[r2SCAN+rVV10] trigonal GaInSSe (P3m1), +1.5% biaxial (0001) strain at constant perpendicular cell length: calculated band gap = 0.75 eV
[HSEsol] monoclinic Ga2MoTi2 (C2/m): calculated band gap = 0.00 eV
[HSE] Ir2Cu2Pd (R-3m): calculated band gap = 0.00 eV
[r²SCAN] cubic FeHfInIr (F-43m), +2.4% biaxial (110) strain at constant perpendicular cell length: calculated band gap = 0.00 eV